Simulation summary

| Compound | System | Functional | Remark | Result |
|---|---|---|---|---|
| cleavage of the Si-N bond in Si(NH$_{2}$)$_{2}$(OH)-NHSiH$_{3}$ (Si3N4 cluster model) by aqueous HF in the presence of H$_{3}$PO$_{4}$ | 3 extra explicit H2O, [preassociated etchant] = 1 M, associative mechanism | LC-ωPBE-D3(BJ)/SMD//B3LYP-D4 | this method missed its lab check | free energy of the product complex with respect to the isolated reactants at 25 °C -123.1 kJ mol⁻¹ |
| butanal adsorbed on amorphous Si3N4 with 4.3 NH2 and 4.3 NH per nm² | coverage 0.86 per nm², reacted: its O on 1 Si, 1 of its C on 1 N, inserted into a surface bond, and in the surface 1 Si-N bond opened | RPBE-D3//r2SCAN+rVV10 | not checked against measurements; one small patch, and a learned potential made the glass; the surface is metastable, as it has a lower form; other products may be lower | reactive chemisorption energy, gas-phase reference (negative = exothermic) -1.27 eV |
| interstitial F atom at the coincidence interface formed by the Al$_{3}$Sc(111) and Ru(0001) surfaces | 1 solute per 0.87 nm², 3:13 surface unit cell match, twist angle 16.1°, Ru strain 2.7% and 2.7% | RPBE | not checked against measurements; an idealized interface, with no sites tried inside the Ru | most negative segregation energy from an interstitial site in bulk Al$_{3}$Sc (negative if segregation is favoured) -0.78 eV |
| (2×2)-O/Ru(0001) (0.25 ML, hcp hollow) | surface Ru atom (bonded to 9 Ru, and to Cl of the adsorbate; 1.2 Å below the adsorbate-free surface's top heavy atom; one of 3 alike) beside reacted SiMe2Cl2 (split into C2H6ClSi (on O and Ru) and Cl (on Ru)), areal coverage of 0.99 per square nanometer | r2SCAN+rVV10 | other products may be lower | d$_{min}$(Ru–Ru) 2.56 Å; maximum Ru–Ru bond length 2.75 Å; length of the Ru-Cl bond to the adsorbed species 2.45 Å |
| low-density amorphous InGaZnO$_{4}$ (5.24 g/cm³) | O atom (bonded to 2 In, 1 Ga and 1 Zn; 2.76 Å from the defect) at interstitial H (charge +1; as a hydroxyl; nearest metals In at 2.4 Å, In at 2.6 Å, Ga at 2.9 Å, Ga at 3.0 Å and Zn at 3.2 Å) | LAK on r2SCAN geometries | such values missed their lab check; a learned potential made the glass | nuclear quadrupole coupling constant C_Q of ¹⁷O -3.63 MHz |
| polar orthorhombic (Pca21) HfO2 with Ce on 25% of the cation sites | stress-free, one quasi-random Hf24Ce8O64 cell, single domain, axis 1 the long one and 3 along the polarization as counted from fluorite | HSE | not checked against measurements | C44 82 GPa; C55 67 GPa; C66 101 GPa |
| H-covered Si(110) | reaction GeCl4(g) + H* → GeCl3* + HCl(g) (exchange with a surface group; the two bonds swap partners) at a surface Si atom, 1.25 nm² cell | transition-state theory on r2SCAN+rVV10 | not checked against measurements | base-10 log of the elementary-step rate constant, in s⁻¹, from the adsorbed initial state at 800 °C 2.4 |
| N(Ga)2(Al) dangling-bond defect near the interfaces of Si$_{3}$N$_{4}$ with the polar faces of Al$_{0.25}$Ga$_{0.75}$N | 0.8 Å into the Al0.25Ga0.75N from interface 2, the N face, (000-1), of Al0.25Ga0.75N against Si3N4, total charge 0, reaction: N• + H2 → N-H + H | HISS | one path at one site in one model; the released atom ends up bonded, not free; more than one step, with one saddle converged; not checked against measurements | transition-state energy relative to the isolated neutral dangling bond and gas-phase H$_{2}$ 0.55 eV |
| Si$_{40}$O$_{70}$ model of amorphous SiOₓ with x = 1.75 | reaction Si-Si + HF → Si-F + H-Si of one molecule with one Si-Si bond, single site chosen for a low-energy TS: bond length 2.37 Å, Si under attack bound to 3 O and 1 Si, departing Si bound to 3 O and 1 Si with angles of 107°, 110° and 112° to that bond | r2SCAN+rVV10 | the glass is a bond-switching model | ZPE(pre-reaction complex) − ZPE(free molecule) − ZPE(empty glass) 0.07 eV; ΔZPE of reaction (vs. free molecule + bare glass) 0.09 eV |
| adsorbate-free Mo(110) | surface Mo atom (bonded to 10 Mo, and to C of the adsorbate; level with the adsorbate-free surface's top heavy atom) beside intact adsorbed CO2, areal coverage of 0.89 per square nanometer | r2SCAN+rVV10 | at best metastable, as a reacted form is lower | d$_{min}$(Mo–Mo) 2.68 Å; maximum Mo–Mo bond length 3.19 Å; length of the Mo-C bond to the adsorbed species 2.10 Å |
| interstitial O at the Σ11 (113)[1-10] symmetric tilt grain boundary in L12 Al3Sc | areal solute density 1.81 atoms/nm² | r2SCAN + Landauer transport | this method missed its lab check on pure metals' clean boundaries; may not be converged | solute-induced increase in specific grain boundary resistance 0 fΩ m²; RA product 1.74 fΩ m²; average reflection probability R 49.8 %; area-normalized Landauer conductance 0.2871 ×10¹⁵ S/m² |
| Al-substituted polar orthorhombic Hf$_{0.5}$Zr$_{0.5}$O$_{2}$ with Al on 6.25% of cation sites and 1.56% of the O sites vacant to compensate it | epitaxially strained to the (001) plane of the polar phase at -1% biaxial strain, in its own lowest-energy orientation, single Hf$_{15}$Zr$_{15}$Al$_{2}$O$_{63}$ SQS | r2SCAN+rVV10 | - | effective number of nearest neighbors of Al 5.1; average bond distance of Al to its bonded neighbors 1.907 Å; effective number of nearest neighbors of Hf 6.7; average bond distance of Hf to its bonded neighbors 2.121 Å; effective number of nearest neighbors of Zr 6.6; average bond distance of Zr to its bonded neighbors 2.129 Å |